PSc5Se4 [I4/m], (0 0 1) facet by RPBE => DFT-RPBE adsorption energy Ead of molecularly adsorbed N2 -0.19 eV
HgIn2SnP4 [I-42m] by HSE06+D3 => computed minimum direct energy gap 1.09 eV, computed Eg (with SOC) 1.06 eV, volumetric mass density 5.69 g/cm3, decomposition energy (negative if stable) 22 meV per atom